Computed values

crystal & space group & system & method & remark & result \\
\hline
trigonal Ta$_{5}$NbC$_{3}$ & P31m & - & r2SCAN meta-GGA & - & calculated band gap 0.00 eV \\
orthorhombic Sr$_{2}$BiPO$_{6}$ & Cmc2$_{1}$ & - & DFT (PBEsol) & - & volume 15.7 Å³/atom \\
rhombohedral In$_{4}$SeS & R$\bar{3}$m & under 1 GPa & r2SCAN meta-GGA & - & lattice constant a 3.972 Å; lattice constant c 67.72 Å; density 6.141 g/cm³; mean distance to the nearest neighbour 2.852 Å; shortest distance from In to its first shell of neighbours 2.758 Å; longest distance from In to its first shell of neighbours 3.214 Å \\
tetragonal In$_{5}$GaTe$_{8}$ & I$\bar{4}$ & uniaxial [001] strain of +3% & r2SCAN-L & - & density of states within about 0.4 eV of the Fermi level 0.320 states/eV per atom \\
orthorhombic CF$_{3}$I & Cmce & under 1.5 GPa & rVV10 & - & hole mass (harmonic mean over directions) 1.337 m_e \\
tetragonal MnNiZn$_{6}$ & I4/mmm & - & PET-OMat-S (machine-learned potential) & doubtful & energy of formation -0.09 eV/atom \\
monoclinic Ti$_{3}$C$_{2}$O & C2/m & - & r2SCAN meta-GGA & - & energy of formation -1.71 eV/atom \\
MgV2O2F8 & C2/m & at 1 GPa & DD-RSH-CAM & - & calculated band gap 9.30 eV \\
CuAuAl2S4 & I-4 & at 2 GPa & HSE06 hybrid DFT & - & volume 19.2 Å³/atom \\
trigonal TiVS$_{2}$ & P312 & - & r2SCAN meta-GGA & - & volume 14.1 Å³/atom \\
C4H16Cl6N2Pt & Immm & -1.6% uniaxial strain along [100] & WC & doubtful & mean electron mass 2.48 m_e \\
orthorhombic TaAl$_{2}$O$_{4}$ & Imma & same cell size and shape as TaGa$_{2}$O$_{4}$ & BEEF-vdW & - & density of states within about 0.4 eV of the Fermi level 0.507 states/eV per atom \\
orthorhombic La$_{2}$AgAuGa$_{4}$ & Amm2 & - & DFT (PBEsol) & - & volume 20.4 Å³/atom \\
tetragonal Hg$_{2}$MgSTe$_{2}$ & I$\bar{4}$m2 & - & PET-MAD-S 1.6 (machine-learned potential) & - & lowest optical phonon at the zone centre (negative if imaginary) 20.09 cm⁻¹ \\
tetragonal LaAg$_{2}$BiO$_{2}$Se$_{2}$ & P4mm & - & SevenNet-0 (machine-learned potential) & - & elastic constant C11 110.4 GPa; elastic constant C12 57.45 GPa; elastic constant C13 44.34 GPa; elastic constant C33 73.09 GPa; elastic constant C44 -10.56 GPa \\
monoclinic Sr$_{2}$CaGa$_{2}$As$_{4}$ & C2/m & - & DFT (PBEsol) & - & volume 24.6 Å³/atom \\